DFT results

Butanoic acid adsorbed on non-crystalline HfO2 with 6.7 surface OH groups per square nanometer (1.19 nm² supercell) was studied in transition-state theory on optB88-vdW//r2SCAN+rVV10 (remark: not checked against measurements; one patch of a glass that a learned potential made), where its Arrhenius activation energy of molecular desorption (250 °C) equals 1.49 eV, its log10 of the rate constant of molecular desorption in s⁻¹ (150 °C) equals 0.7, its log10 of the rate constant of molecular desorption in s⁻¹ (250 °C) equals 4.1, its log10 of the rate constant of molecular desorption in s⁻¹ (350 °C) equals 6.4 and its log10 of the rate constant of molecular desorption in s⁻¹ (450 °C) equals 8.0.